Simulation summary

argutite (germanium dioxide), (0 0 1)-oriented surface, 4.4 Å slab; PBE; conduction band minimum below the vacuum level: 6.36 eV
InOCl (indium oxychloride) in Pmmn, no. 59, sheet, 1L; PBEsol+D3; conduction band minimum below the vacuum level: 5.05 eV